First-principles data

Within rev-vdW-DF2//r2SCAN+rVV10, H2O2 adsorbed on Si0.5Ge0.5(100)-(2×1), with one H on each dimer atom (coverage 0.82 per nm², intact) (remark: not checked against measurements; one random arrangement of the alloy; at best metastable, as a reacted form is lower in r2SCAN+rVV10) is found to have an adsorption energy (negative if bound) of -0.27 eV.